orthorhombic RaAg2Cl6 (#71) by PET-MAD-S 1.6 (machine-learned potential) => cell volume per atom 27.6 Å³/atom
cubic AlB3N4 (#215), 8 GPa by DFT-r2SCAN => computed band gap 4.17 eV
trigonal VInPF6 (#143) by PBEsol+SOC (remark: doubtful) => electron effective mass m* 1.63 m₀
KAcSnPbSe4 (I-4m2) by mBJ => electron effective mass m* 0.18 m₀
Sn5C2Si3 (R3m) by DFT-r2SCAN => DOS within ~0.2 eV of EF 0.283 states/eV per atom
ZnSiN2 (R-3m), +1% uniaxial strain along [0001] by DFT-r2SCAN => cell volume per atom 8.6 Å³/atom
cubic Sr2AlAsO6 (#225) by DFT-r2SCAN => unit cell dimension a 7.544 Å, mass density 5.774 g/cm3, ⟨dNN⟩ 2.018 Å, distance from strontium to the closest atom in its first coordination shell 2.667 Å, longest Sr bond length in the first coordination shell 2.667 Å
FeRhSi2 (P4/mmm) by WC => net magnetization 0.23 Bohr magnetons per atom
cubic ordered AlSb0.25As0.75 (#221) by DFT (LDA) => bulk elastic modulus 83 GPa
trigonal TaPd2P2 (#164) by HSEsol => min. optical phonon freq. at Γ (imag. as negative) 118.1 cm-1
tetragonal SrCa2AuN (#123) by DFT-PBEsol (remark: without LO-TO splitting) => highest-frequency Γ mode without LO–TO splitting 318 cm-1
tetragonal W2IrRh (#139) by vdW-DF-cx => DOS within ~0.2 eV of EF 0.451 states/eV per atom, mean Fermi speed 7.326 10⁵ m/s
tetragonal Cs2SeF2Cl4 (#139) by DFT-r2SCAN => directional harmonic mean hole mass ⟨1/mh*⟩⁻¹ 1.849 m₀
trigonal Ag2SnF6 (#162) by SG4 => electron effective mass m* 0.47 m₀
trigonal InAl5P3Sb3 (#156) by DFT-PBEsol => G_Hill 30.17 GPa, VRH Young's modulus 77.67 GPa, elastic stiffness constant C11 102.2 GPa, elastic stiffness constant C12 40.06 GPa, elastic stiffness constant C13 34.75 GPa, elastic stiffness constant C33 124.9 GPa
MgSnSiO5 (Cc) by DFT-PBEsol => electron effective mass m* 0.38 m₀
monoclinic AlInSSe2 (#9) by DFT-r2SCAN => orientationally averaged electronic relative permittivity εr,∞ 5.639, long-wavelength index of refraction (isotropic average) 2.375
tetragonal LaAg2Si2 (#139) by DFT-PBEsol => formation energy from the elements -0.54 eV per atom
Ti3ZnN (P63/mmc) by rMS-RPBEl => formation energy from the elements -0.77 eV per atom
LuPt3B (P4mm) by PET-OMAD-S (machine-learned potential) => formation energy from the elements -0.83 eV per atom
monoclinic CsNa2SbSeS3 (#8) by DFT-r2SCAN => average distance between each Se atom and its closest neighbour 2.483 Å, average distance between each S atom and its closest neighbour 2.345 Å
orthorhombic AsOF (#33), uniaxial [001] strain of +3%, laterally clamped by r2SCAN+D3(BJ) => computed band gap 4.56 eV
trigonal ordered ZnSe0.375Te0.625 (#156) by PET-OMAD-S (machine-learned potential) => formation energy from the elements -0.48 eV per atom
rhombohedral GaAsTe2 (#166) by WC => cell volume per atom 26.1 Å³/atom